3C-SiC (F-43m) containing 1.5×10²¹ cm⁻³ of substitutional As_Si (3.12% of the Si sublattice), without spin-orbit coupling, periodic arrangement of neutral dopant atoms, undoped bulk r2SCAN cell dimensions
functional: LAK on r²SCAN geometries
remark: the same calculation in HSE06 missed its lab check
m*_opt (undoped host, rigid bands, same electron concentration): 0.379 m_e
bare plasma energy for the same number of electrons in the rigid bands of the undoped host: 2.34 eV

4H-SiC:P (P63mc, [P] = 3.0×10²¹ cm⁻³, 6.25% of Si sites), periodically repeated neutral dopants, k site coordinated by 4 C, r2SCAN lattice constants of the pristine host, site symmetry 3m, no SOC
functional: TASK on r²SCAN geometries
remark: the same calculation in HSE06 missed its lab check; another form is close in energy, and other methods may prefer it
m*_opt (undoped host, rigid bands, same electron concentration): 0.490 m_e
bare plasma energy for the same number of electrons in the rigid bands of the undoped host: 2.92 eV

2H-MoSe2 (P63/mmc) with As on 2.08% of the Se sites (6.7×10²⁰ cm⁻³), bulk layered crystal, periodic array of neutral dopants, at the undoped r2SCAN+rVV10 lattice, no spin-orbit coupling
functional: HSE06 on r²SCAN+rVV10 geometries
remark: this method missed its lab check; the sampled k-points may miss some valleys
conductivity effective mass of the undoped host with an equal hole concentration in jellium: 0.884 m_e
unscreened plasmon energy of the undoped host at matched hole density in a homogeneous neutralizing background: 1.02 eV

3C-SiC (F-43m) with Bi on 3.7% of the C sites (1.8×10²¹ cm⁻³), periodic array of neutral dopants, at the undoped r2SCAN lattice, no spin-orbit coupling
functional: r2SCAN
remark: the same calculation in HSE06 missed its lab check
m*_opt (undoped host, rigid bands, same electron concentration): 0.381 m_e
bare plasma energy for the same number of electrons in the rigid bands of the undoped host: 2.55 eV